First-principles data

Crystal; Case; Method; Remark; Total energy difference with respect to the wurtzite-phase film [meV per formula unit]
AlN with dual cation substitution by Mg (25%) and Ta (12.5%) in the layered-hexagonal (h-BN-type) phase, layers held planar; in-plane cell vectors of the wurtzite phase's (0001) plane scaled by -3% biaxial strain, one special quasi-random Al30Mg12Ta6N48 cell; HSE06 on r2SCAN+rVV10 geometries; not checked against measurements; 455.0